With SCAN, we obtain for Co2Al2Si (P-3m1, #164) (remark: doubtful: it includes the strain energy of another functional's geometry) a formation energy of -0.54 eV/atom.